Calculated properties

PBE run on ScInN2 (space group R-3m) finished: low-frequency dielectric constant = 50
PBEsol run on SrCa3Zn2N4 (space group Amm2), +1.5% biaxial strain parallel to (001) finished: average volume per atom = 17 Å³/atom